First-principles data

Formula  Space group  Theory  Remark  Result
Ni7PtSi8  P-1  DFT (r2SCAN)  -  net moment 0.00 μB per atom
Sr2TiO4 (001) covered by V (110)  -  r2SCAN+rVV10  this method failed a lab check: a work of adhesion's change between two substrates  work of separation 1.64 J/m²; work of adhesion (at most twice the metal's surface energy) 1.64 J/m²; contact angle 116 degrees
film of HfGe2 on InGaP2 (001)  -  r2SCAN with HSE06 band edges  this method failed a lab check: a barrier's change between two contacts on one III–V crystal; this method failed a lab check: a barrier's change between two nitrides or other such compounds on Si or Ge  electron barrier 0.952 eV; hole barrier 0.782 eV
(Mo,Sr)O_x-inserted amorphous SiO2/HfO2 (inserted cations: 50% Mo, 50% Sr)  -  DFT (r2SCAN)  a learned potential made the glass  threshold shift -0.616 V; added thickness 3.48 Å; energy per cation from its crystalline oxide -0.966 eV
WC-type MoP (0001)/orthorhombic InPO4 (112) stack, coincidence cell 2  -  r2SCAN+rVV10  this method failed a lab check: work of separation  work of separation 2.26 J/m²
rhombohedral La2ZnNiO6  R-3, no. 148  r2SCAN+U  -  shear modulus 62 GPa; Young's modulus 166 GPa
Pm-3m TbMg(110) on Cmcm Fe3Al2Si4(021)  -  r2SCAN+rVV10  -  work of separation 2.88 J/m²; shortest distance across 2.50 Å; contact potential -1.27 eV
ZnSe–ZnMgSe (25% Zn) heterointerface, (001) orientation, at the in-plane lattice constant of ZnSe  -  HSE06 with spin–orbit coupling  -  electron barrier from the first layer into the second 0.199 eV; hole barrier from the first layer into the second 0.604 eV; calculated first layer's gap 2.32 eV; calculated second layer's gap 3.13 eV